[DD-PBE0 on HSE06 geometries] rutile tin(IV) oxide, silver substitutional on tin (Ag_Sn), charge -1, spin 1, about D2h symmetry, nucleus: Sn with 6 O at 2.02 to 2.08 Å, 3.72 Å from the atom with the most spin, mean of 4 alike (remark: the isotropic part lacks core polarization): isotropic component of the tin-119 hyperfine tensor = -5.16 MHz, anisotropic ¹¹⁹Sn hyperfine coupling constant b (A∥ = a + 2b) = -2.79 MHz
[r2SCAN] excess La atom in non-crystalline WO3, net charge +3, mean of per-cell minimum-energy sites (remark: a learned potential made the glass): Bader charge on the La atom = 2.34 e, total magnetic moment = 0.0 Bohr magnetons
[r2SCAN+rVV10] glassy Hf2Si2O5N2, reaction Hf-N + H2 → Hf-H + H-N of one molecule with one Hf-N bond, pre-reaction complex at one representative 2.41 Å Hf–N bond, attacked Hf coordinated by 5 O and 3 N, leaving N by 2 Si and 2 Hf at 90°, 97° and 129° to that bond (remark: a learned potential made the glass): Bader effective charge of the Hf being attacked = 2.56 e, q_Bader(leaving N) = -2.15 e, QTAIM charge of the molecule's attacking H atom = -0.05 e, net Bader charge on the transferring H = 0.03 e
[PBE0-D3(BJ)//ωB97X-D3(BJ)] reaction of CrO2Cl2 with N2H4 to form CrO2(NH2NH)Cl and HCl in the gas phase (remark: the same calculation in ωB97M-V missed its lab check on transition metals' reaction enthalpies): ΔrH(298 K) = -9.6 kJ mol⁻¹
[r2SCAN] amorphous phase of In-Ga-Zn-O with 2:1:3 cation stoichiometry, Zn atom (bonded to 5 O; 2.44 Å from the defect) at interstitial H (charge -1; as a hydroxyl; nearest metals Zn at 2.4 Å, Ga at 2.4 Å, Zn at 2.4 Å, Zn at 2.7 Å and Ga at 3.1 Å) (remark: not checked against measurements; a learned potential made the glass; it may ionize in a larger cell; metals trap two of the electrons, and in HSE06 such forms are almost never as stable as charge +1; without the cell's charged background, about 0.2 eV higher per unit of positive charge; with the core hole its sign may differ): initial-state Zn 1s binding energy relative to the average for zinc in the defect-free film = -0.02 eV, Zn 1s binding energy shift without final-state effects, relative to the same atom in the absence of the defect = 0.22 eV
[RPBE] diffusion of Sn along the (11-22)[1-100] symmetric tilt GB in hcp Ru (remark: the same calculation in r2SCAN missed its lab check): vacancy-mediated migration barrier of substitutional Sn on Ru sites along [1-100], as an Sn–vacancy pair = 2.11 eV, vacancy-mediated migration barrier of substitutional Sn on Ru sites along [11-2-3], as an Sn–vacancy pair = 1.72 eV
[r2SCAN] Nb self-diffusion along the Σ3 (112)[1-10] symmetric tilt grain boundary in bcc Nb (remark: this method missed its lab check; may depend on the cell's width): self-interstitial migration barrier along [1-10] (Nb) = 1.04 eV
[PBEsol ΔSCF on r2SCAN+rVV10 geometries] Si-terminated bare CoSi2(111) surface (outermost trilayer Si-Co-Si), Cl atom (bonded to W; Cl-W 2.36 Å) of intact adsorbed WCl5, adsorbed at an areal density of 0.91/nm² (remark: not checked against measurements; may be in another magnetic state; at best metastable, as a reacted form is lower; a charge-transfer final state, so the main line may lie higher): Cl 2p3/2 binding energy shift relative to Cl bonded to H in gas-phase HCl (work function of the adsorbate-free surface added) = -4.75 eV
[r2SCAN on HSE06 geometries] elemental silicon, substitutional gold paired with an interstitial manganese atom (Au_Si–Mn_i), q = -1, S = 5/2, approximately C_3v symmetry (remark: sensitive to the k-mesh): total spin-up minus spin-down population of the Au atoms = 0.06 electrons, total spin-up minus spin-down population of the Mn atoms = 3.84 electrons, total spin-up minus spin-down population of the Si atoms = 1.10 electrons
[r2SCAN] amorphous phase of In-Ga-Zn-O with 10:1:1 cation stoichiometry, O atom (bonded to 4 In; 2.75 Å from the defect) at an O vacancy (charge 0; the missing O was bonded to 4 In; nearest metals In at 1.8 Å, In at 2.0 Å, In at 2.4 Å, In at 2.7 Å and In at 3.9 Å) (remark: not checked against measurements; a learned potential made the glass; with the core hole its sign may differ): initial-state O 1s binding energy relative to the average for oxygen in the defect-free film = 0.29 eV, O 1s binding energy shift without final-state effects, relative to the same atom in the absence of the defect = 0.11 eV
[PBEsol ΔSCF on r2SCAN+rVV10 geometries] bare cubic TaN(100), distorted, N atom (bonded to 2 C and Zr, and to Ta of the surface; N-C 1.47 to 1.48 Å, N-Zr 2.18 Å, N-surface Ta 2.34 Å) of intact adsorbed Zr(NEtMe)4, coverage 0.65 per nm² (remark: its lab check passed, but had no case like this; the thin slab distorts; the surface is metastable, as it has a lower form; the slab is probably too thin, so it may be 0.4 eV off; the hole is probably overscreened in this small cell): binding energy of the N 1s photoemission line (zero at the Fermi level, calibrated using one measured line) = 399.60 eV, N 1s CLS relative to the substrate component = 0.96 eV
[DD-RSH-CAM] zinc-blende ZnS (space group F-43m, No. 216), niobium substitutional on zinc (Nb_Zn): nearest-neighbor Nb-S distance (charge state 0) = 2.41 Å, Nb displacement from the ideal lattice site, charge state 0 = 0.29 Å
[harmonic transition-state theory on r2SCAN+rVV10//rev-vdW-DF2] the reaction Ir(MeCp)(cod)* → Ir(cod)* + (MeCp)* on Ir(211) precovered with 1.1 (MeCp) per nm², 1.82 nm² cell, cod: 1,5-cyclooctadiene (remark: the same calculation in rev-vdW-DF2 missed its lab check on clean surfaces' barriers; may be too fast, as any rise to the separated fragments isn't counted): log₁₀ of the reaction probability per gas-surface collision at 300 °C, without blocking by the layer = 0.0
[HSE06 ΔSCF] SiO2 on (111) silicon, O atom (bonded to 2 Si at 1.59 to 1.68 Å with an angle of 148°; 1.6 Å from the defect's centre; 2.0 Å into the amorphous SiO2 from the interface) at a Si dangling bond (backed by two O and one Si) (charge +1; 1.2 Å into the amorphous SiO2 from the interface) in a stack (remark: atoms' shifts narrowly missed their lab check; one small model of the interface): oxygen 1s binding energy minus its average over the interior of the amorphous SiO2 lacking the defect = 0.70 eV
[DD-PBE0 on HSE06 geometries] monoclinic ZrO2 (space group P21/c), Si on Zr's site next to Si on Zr's site, charge -1, spin 1/2, about C1 symmetry, nucleus: Si with 6 O at 1.78 to 1.87 Å, part of the defect, 3.31 Å from the atom with the most spin (remark: this charge is never the stable one): spin density integrated over the atom's Voronoi cell = 0.015 electrons
[transition-state theory with Eckart tunneling on PBE0-D3(BJ)//ωB97X-D3(BJ)] homogeneous gas reaction in which ReF6 and BH3 swap ligands to yield ReHF5 and BH2F (remark: not checked against measurements; strong spin-orbit coupling is left out): log10 of the high-pressure-limit rate constant (cm³ molecule⁻¹ s⁻¹) at 100 °C = -16.7, log10 of the high-pressure-limit rate constant (cm³ molecule⁻¹ s⁻¹) at 200 °C = -15.8, log10 of the high-pressure-limit rate constant (cm³ molecule⁻¹ s⁻¹) at 300 °C = -15.2, log10 of the high-pressure-limit rate constant (cm³ molecule⁻¹ s⁻¹) at 400 °C = -14.8
[HSE06 on r2SCAN geometries] amorphous InGaO_x (In/Ga = 2/1), Ga atom (neighbours O at 1.87, 1.89, 1.95 and 1.98 Å; H at 1.93 Å; nearest metal In at 3.03 Å; 1.93 Å from the defect) at an O vacancy with one H 2.6 Å away (charge -1; as H on metal; the missing O was bonded to 3 In and 1 Ga; the metals nearest to the vacant site are In at 1.7 Å, Ga at 2.2 Å, In at 2.2 Å, Ga at 2.5 Å and Ga at 3.5 Å) (remark: such values missed their lab check; a learned potential made the glass; metals trap two of the electrons, and in HSE06 such forms are almost never as stable as charge +1): ⁷¹Ga QCC (C_Q) = 11.0 MHz, quadrupolar asymmetry parameter ηQ = 0.34
[PBE0-D3(BJ)/SMD//B3LYP-D4] HF attack on a Ga(OH)2(H2O)-AsH2 cluster representing GaAs with Ga–As bond rupture in aqueous medium, explicit solvation +1 H₂O, etchant 1 mol·L⁻¹, initial binding of the incoming group at the metal (remark: this method missed its lab check; the change with temperature is unreliable; the metal has fewer neighbors than in many solids, so may react far more easily than its film; the metal may hold too few waters; ωB97M-V's barriers on metals are below measured ones): log₁₀(k_TST/s⁻¹) per bond (80 °C, [etchant] = 1 M) = 3.2
[rev-vdW-DF2] single Ta atom adsorbed on bare Ge(100) in the p(2×2) asymmetric-dimer reconstruction, surface reaction allowed (remark: the same calculation in r2SCAN+rVV10 missed its lab check; may include a change of the surface itself; an atom lies within the surface; it reacts with the surface, and a lower structure may well be missing): energy gain on adsorption of an isolated atom, E(slab) + E(free atom) − E(adatom/slab) = 7.32 eV
[RPBE//r2SCAN+rVV10] initially bare ZrN(100), after adsorbing 19.1 O per nm², 0.84 nm² cell (remark: a rebuilt layer, which a real surface needn't reach; the slab may be too thin): vacuum level relative to the Fermi level = 4.63 eV, work function shift with respect to the unmodified surface = 2.50 eV
[HSE06 (partly with r2SCAN force constants) + T-matrix and Boltzmann transport] monoclinic hafnium(IV) oxide, gold substitutional on hafnium (Au_Hf), charge state -3, off-site Au (interstitial–vacancy-like), free-carrier scattering neglected, defect concentration 1×10²⁰ cm⁻³ (remark: the same calculation in r2SCAN missed its lab check on dopants that give free carriers; the defect's scattering is probably a little low; the host's anharmonic force constants fit less well than usual): average rate of phonon scattering by defects at 1.5 THz = 72 ns⁻¹, average rate of phonon scattering by defects at 2 THz = 150 ns⁻¹, average rate of phonon scattering by defects at 3 THz = 120 ns⁻¹, average rate of phonon scattering by defects at 4 THz = 110 ns⁻¹, average rate of phonon scattering by defects at 6 THz = 140 ns⁻¹, average rate of phonon scattering by defects at 8 THz = 160 ns⁻¹
[transition-state theory on RPBE//r2SCAN+rVV10] NH2-terminated α-cristobalite SiO2(101) at 4.9 NH2 nm⁻², etch step (*O)3Si(NH2) + HF(g) + H2O(g) → (*O)3SiF + H2O(g) + NH3(g) (HF replacing NH2, with H2O as the proton's relay), periodic slab with a lateral area of 1.63 nm² (remark: r2SCAN+rVV10 missed its lab check on barriers; the surface is metastable, as it has a lower form; this method's largest rise lies between other states): base-10 logarithm of the first-order rate constant in s⁻¹ for reaction of the adsorbed reactant at 25 °C = -1.6, base-10 logarithm of the first-order rate constant in s⁻¹ for reaction of the adsorbed reactant at 250 °C = 4.2, base-10 logarithm of the first-order rate constant in s⁻¹ for reaction of the adsorbed reactant at 600 °C = 7.2
[HSE06 ΔSCF on r2SCAN geometries] amorphous InZnO_x (In/Zn = 1/3), Zn atom (neighbours O at 1.95, 1.95, 2.01 and 2.04 Å; nearest metal Zn at 2.78 Å; 2.17 Å from the defect) at interstitial H (charge +1; as a hydroxyl; nearest metals Zn at 2.2 Å, Zn at 2.3 Å, Zn at 2.5 Å, Zn at 2.7 Å and Zn at 2.7 Å) (remark: not checked against measurements; a learned potential made the glass; without the cell's charged background, about 0.2 eV higher per unit of positive charge): Zn 2p core-level binding energy shift relative to the Zn average in the defect-free film = -0.08 eV
[HSE06 on r2SCAN+rVV10 geometries] strontium-doped Hf0.75Zr0.25O2 in the polar Pca2_1 phase, Sr on 6.25% of cation sites with compensating V_O on 3.12% of O sites, 0 GPa, one Hf23Zr7Sr2O62 quasirandom supercell, spatially uniform +P to −P switching, tetragonal pathway (remark: not checked against measurements; the tetragonal structure is distorted): polarization switching barrier = 61.1 meV per formula unit